DFT results

Compound; Space group; Theory; Remark; Result
PbLi2GeTe4; I-42m, tetragonal; PET-OMat-S (machine-learned potential); without LO-TO splitting; maximum zone-center phonon frequency (no LO-TO splitting) 337 cm⁻¹
YGe2TaO8; I-4m2; DFT-PBEsol; -; "elastic constant C13 131.6 GPa; elastic constant C33 452.6 GPa; elastic constant C44 78.60 GPa; Poisson's ratio (Hill) 0.316; polycrystalline P-wave velocity 6.998 km/s; isotropic aggregate VS 3.634 km/s"
CdCa2I6; P-31m, trigonal; DFT (LDA); -; "elastic constant C33 21.98 GPa; elastic constant C44 5.69 GPa; Poisson's ratio (Hill) 0.285"
Mg2WPt3; P4/mmm; DFT-HSE06; -; DOS within ~0.2 eV of EF 0.292 states/eV per atom